{"compound": "rhombohedral La2PtAl6Ge4", "space_group": "R-3m, No. 166", "method": "DFT-r2SCAN", "mean interband ε2 from 800 to 2500 nm": 15}
{"compound": "Ca2HfZrSb4", "space_group": "P2/m", "method": "r2SCAN+rVV10", "shear modulus [GPa]": 35.6, "Young's modulus [GPa]": 89.5, "Poisson ratio": 0.26, "density [g/cm³]": 6.26, "hydrostatic bulk modulus [GPa]": 61.4, "universal anisotropy index": 1.5}
{"compound": "orthorhombic BaPtAl4", "space_group": "Pmma, No. 51", "method": "DFT-r2SCAN", "absorption of a small sphere in water (400 to 700 nm) [μm²/μm³]": 13, "absorption of a small sphere in water (700 to 1350 nm) [μm²/μm³]": 4.5}
{"compound": "tetragonal CaCu2S2", "space_group": "I4_1/amd, No. 141", "method": "DFT-r2SCAN", "electrons per atom (filled shells, Cu 3d)": 9.7, "band centre from the valence band top (filled shells, Cu 3d) [eV]": -1.61, "electrons per atom (filled shells, S 3p)": 5.2, "band centre from the valence band top (filled shells, S 3p) [eV]": -3.28}
{"compound": "monoclinic CuSnSbTe3", "space_group": "P2_1/m, No. 11", "method": "r2SCAN+rVV10", "field gradient Vzz (Cu) [×10²¹ V/m²]": 5.27, "field gradient's asymmetry (Cu)": 0.47, "quadrupole coupling size (Cu) [MHz]": 28.1, "highest NQR line (Cu) [MHz]": 14.5, "field gradient Vzz (Sn) [×10²¹ V/m²]": -2.25, "field gradient's asymmetry (Sn)": 0.86}
{"compound": "orthorhombic LaCu5Ag", "space_group": "Pnma, No. 62", "method": "DFT-r2SCAN", "volume [Å³/atom]": 16}
{"compound": "Ag2GaAlTe4", "space_group": "I-4", "method": "r2SCAN+rVV10", "shear modulus [GPa]": 17.2, "Young's modulus [GPa]": 46.2, "Poisson ratio": 0.34, "density [g/cm³]": 5.66, "hydrostatic bulk modulus [GPa]": 49.6, "universal anisotropy index": 0.82}
{"compound": "trigonal Y2CH2", "space_group": "P-3m1, No. 164", "method": "DFT-r2SCAN", "interband ε2 (0.5 eV)": 0.00, "interband ε2 (0.75 eV)": 0.13, "interband ε2 (1 eV)": 4.3, "interband ε2 (1.25 eV)": 5.9, "interband ε2 (1.5 eV)": 6.9, "interband ε2 (2 eV)": 8.8}
{"compound": "rhombohedral Mn3SnO8", "space_group": "R-3m, No. 166", "method": "r2SCAN+U", "electron mass (in the ab plane) [m_e]": 1.6, "electron mass (along c) [m_e]": 11}
{"compound": "tetragonal InGa2Te4", "space_group": "I-42m, No. 121", "method": "r2SCAN+rVV10", "colour CIELAB (L*)": 64, "colour CIELAB (a*)": -3, "colour CIELAB (b*)": -7, "colour CIELAB (C*)": 8}
{"compound": "monoclinic La3Ni4Ga2", "space_group": "C2/m, No. 12", "method": "DFT-r2SCAN", "states at the Fermi level per eV per atom of its element (La 5d)": 0.86, "states at the Fermi level per eV per atom of its element (La 4f)": 0.078, "states at the Fermi level per eV per atom of its element (Ni 3d)": 0.60, "states at the Fermi level per eV per atom of its element (Ga 4s)": 0.033, "states at the Fermi level per eV per atom of its element (Ga 4p)": 0.56}
{"compound": "monoclinic Mg4SnBi", "space_group": "C2/m, No. 12", "method": "DFT-r2SCAN", "field gradient Vzz (Mg) [×10²¹ V/m²]": -0.65, "field gradient's asymmetry (Mg)": 0.24, "quadrupole coupling size (Mg) [MHz]": 3.14, "highest NQR line (Mg) [MHz]": 0.931, "field gradient Vzz (Sn) [×10²¹ V/m²]": 5.99, "field gradient's asymmetry (Sn)": 0.45}
{"compound": "Pt5ZnTe", "space_group": "P4/mmm", "method": "DFT-r2SCAN", "electrons per atom (filled shells, Te 5p)": 4.0, "band centre from the Fermi level (filled shells, Te 5p) [eV]": -5.73}
{"compound": "tetragonal HfTa2Si2", "space_group": "P4/mbm, No. 127", "method": "DFT-r2SCAN", "states at the Fermi level per eV per atom of its element (Hf 5d)": 0.32, "states at the Fermi level per eV per atom of its element (Ta 5d)": 0.29, "states at the Fermi level per eV per atom of its element (Si 3p)": 0.045}
{"compound": "La2Mg4NiRh", "space_group": "Amm2", "method": "DFT-r2SCAN", "reflectance (450 nm) [%]": 57, "reflectance (550 nm) [%]": 59, "reflectance (633 nm) [%]": 58, "reflectance (650 nm) [%]": 57}
{"compound": "NaFe2I2Br6", "space_group": "P-1", "method": "r2SCAN+U+rVV10", "electron density of states mass [m_e]": 3.9, "effective density of conduction states at 300 K [per cm³]": 2e+20, "distance to the next conduction band of its spin [eV]": 0.94, "hole mass [m_e]": 4.5, "hole density of states mass [m_e]": 5.9, "effective density of valence states at 300 K [per cm³]": 3.6e+20}